Calculated properties

When aqueous [WOF2(OH)2]⁻ (trigonal bipyramidal, doublet) is calculated with B3LYP-D4/C-PCM with 12 explicit outer waters, the mean bond length from W to F is 1.988 Å, the mean bond length from W to oxo is 1.730 Å, the mean bond length from W to hydroxide is 1.951 Å, the number of hydrogen bonds donated to the outer waters is 2 and the number of hydrogen bonds accepted from the outer waters is 7.